Simulation summary

- ZnN6 (space group C2): optB88-vdW hole eff. mass (directional harmonic avg.) 1.638 m0
- CoTa2 (space group I4/mcm, No. 140), under biaxial strain of -3% in the (001) plane: GGA-PBEsol lowest zone-centre optic mode frequency (negative when imaginary) 110.3 cm⁻¹
- Cu2Pt (space group Fm-3m, No. 225), in the PtAl2 lattice: r²SCAN lowest zone-centre optic mode frequency (negative when imaginary) 137.4 cm⁻¹
- WZr3N4 (space group Pmm2, No. 25): GGA-PBEsol ΔEf -1.47 eV atom⁻¹
- ZnCo2V (space group P4/mmm, No. 123): r²SCAN electronic DOS in a window of about ±0.2 eV centered on the Fermi energy 1.058 states/eV per atom, mean Fermi speed 1.850 10⁵ m/s
- SnAgRbCl6 (space group P312, No. 149), in the CsAgSnCl6 lattice: r²SCAN (remark: without LO-TO splitting) maximum zone-center phonon frequency (no LO-TO splitting) 290 cm⁻¹
- IrLiS2 (space group P-3m1, No. 164): r²SCAN (remark: doubtful) electron band mass 0.59 m0
- TeSeO6 (space group R32, No. 155), superlattice with a 2 + 2 repeat: GGA-PBEsol incompressibility 112 GPa
- SnNiNb (space group F-43m, No. 216): MACE-MPA-0 (machine-learned potential) (remark: without LO-TO splitting) maximum zone-center phonon frequency (no LO-TO splitting) 230 cm⁻¹
- CoWGe (space group P63mc, No. 186): PBEsol+DMFT largest paramagnetic-state d-shell local moment at long times 0.135 μ_B, largest instantaneous d-electron local moment 1.391 μ_B, quasiparticle mass enhancement 1.157
- Co8Pd (space group I4/mmm, No. 139), under biaxial strain of +3% in the (001) plane, other dimensions fixed: SevenNet-0 (machine-learned potential) (remark: without LO-TO splitting) maximum zone-center phonon frequency (no LO-TO splitting) 230 cm⁻¹
- YGaAl2N4 (space group Pmm2), +1.2% uniaxial strain along [010]: HSE calculated Eg 3.09 eV
- Zn2Cd3STe4 (space group R3m, No. 160): N12 electron band mass 0.08 m0
- InSbO2 (space group R-3m): SG4 electronic DOS in a window of about ±0.2 eV centered on the Fermi energy 0.159 states/eV per atom, mean Fermi speed 12.08 10⁵ m/s
- MoZr2C (space group P-6m2, No. 187): BEEF-vdW volume 16.9 Å^3/atom
- B20 RuGe (space group P213, No. 198), -3% strain applied along the [001] axis: SOGGA lowest zone-centre optic mode frequency (negative when imaginary) 115.5 cm⁻¹